Calculated properties

r²SCAN gives an O atom (bonded to 1 In and 2 Ga; 3.01 Å from the defect) at interstitial H (charge -1; as a hydroxyl; nearest metals Ga at 2.2 Å, Ga at 2.3 Å, Ga at 2.6 Å, Zn at 2.7 Å and Ga at 2.8 Å) in a-InGaZnO₄ obtained at a quenching rate of 270 K ps⁻¹ (remark: such values missed their lab check; a learned potential made the glass; metals trap two of the electrons, and in HSE06 such forms are almost never as stable as charge +1; includes a lasting rearrangement of the glass) a quadrupole coupling C_Q of ¹⁷O of 5.66 MHz and a field-gradient asymmetry η of 0.17.